Computed values

Formula & Symmetry & Case & Functional & Electron effective mass [m_e] \\
\hline
GaGeO3 & P21/c & carriers: electrons & HSE06 with spin-orbit coupling where it matters, over all directions & 1.73 \\
GaAlP2 & P-4m2 & - & HSE06 with spin-orbit coupling where it matters, over all directions & 0.45 \\